Crystal & Case & Functional & Result \\
\hline
sphalerite-structure GaN:(Zn,Hf) with 4.17 at.% Zn and 4.17 at.% Hf relative to all cations & relaxed lattice parameters and positions (zero stress), one Ga₄₄Zn₂Hf₂N₄₈ SQS, no configurational averaging & r²SCAN+rVV10 & mean Bader charge of Ga 1.65 e; mean Bader charge of Hf 2.33 e; mean Bader charge of Zn 1.10 e; mean Bader charge of N -1.66 e \\
sphalerite-structure GaN:(Ca,Ge) with 8.33 at.% Ca and 8.33 at.% Ge relative to all cations & relaxed lattice parameters and positions (zero stress), one Ga₄₀Ca₄Ge₄N₄₈ SQS, no configurational averaging & r²SCAN+rVV10 & mean Bader charge of Ga 1.64 e; mean Bader charge of Ge 2.03 e; mean Bader charge of Ca 1.44 e; mean Bader charge of N -1.66 e \\
Hf₀.₅Zr₀.₅O₂:Ga (Pca2₁, 6.25% cation-site substitution, 1.56% of O sites vacant for charge balance) & (111) film, -1% biaxial strain, one Hf₁₅Zr₁₅Ga₂O₆₃ SQS & r²SCAN+rVV10 & mean Bader charge of Ga 2.01 e; mean Bader charge of Hf 2.73 e; mean Bader charge of Zr 2.69 e; mean Bader charge of O -1.35 e \\
sphalerite-structure GaN:(Ca,Ta) with 16.7 at.% Ca and 8.33 at.% Ta relative to all cations & relaxed lattice parameters and positions (zero stress), one Ga₃₆Ca₈Ta₄N₄₈ SQS, no configurational averaging & r²SCAN+rVV10 & mean Bader charge of Ga 1.62 e; mean Bader charge of Ta 2.46 e; mean Bader charge of Ca 1.44 e; mean Bader charge of N -1.66 e \\